DFT results

Calculations on gaseous ZnMe(O2CH)⁻ (doublet, anion of: (formato)(methyl)zinc) with ωB97X-D3(BJ) yield a zero-point energy of 1.543 eV.
Calculations on an unsupported 8-cation-layer (011) slab cleaved from ferroelectric o-Hf0.5Zr0.5O2 (Pca21) (4 H2O adsorbed per side and 1 H⁺ moved to the negative side from the positive side for every 37 Å², alternately stacked Hf and Zr planes, polar direction parallel to c) with r²SCAN+rVV10 (remark: not checked against measurements) yield a layer-averaged cation Bader charge (cation layer 1, numbered from the positive face of the polarisation) of 2.66 e, a layer-averaged cation Bader charge (cation layer 2, numbered from the positive face of the polarisation) of 2.68 e, a layer-averaged cation Bader charge (cation layer 3, numbered from the positive face of the polarisation) of 2.67 e, a layer-averaged cation Bader charge (cation layer 4, numbered from the positive face of the polarisation) of 2.67 e, a layer-averaged cation Bader charge (cation layer 5, numbered from the positive face of the polarisation) of 2.67 e and a layer-averaged cation Bader charge (cation layer 6, numbered from the positive face of the polarisation) of 2.67 e.